Simulation summary

## amorphous SiO₂ with 4.1 OH groups/nm², O atom (in CH2O; bonded to C, and to Si of the surface) of reacted HCHO (inserted into a surface Si-O bond), coverage = 0.69/nm2
r2SCAN+rVV10 results
remark: one small patch, and a learned potential made the glass; the surface is metastable, as it has a lower form; other products may be lower
length of the O–C bond: 1.39 Å
d(O–Si_surf): 1.63 Å
vertical distance above the highest heavy atom of the adsorbate-free surface: -2.2 Å